DFT results

Pb6S5Se (10-10) (No. 164) (11.1 Å slab) was studied in GGA-PBE, where its calculated band gap equals 0.87 eV. Within GGA-PBE, silicon dioxide (010) (No. 9) (8.8 Å slab) is found to have a calculated band gap of 1.61 eV. In the lab, bulk SiO2 (amorphous, fused silica) shows a band gap of 9.0 eV (298 K).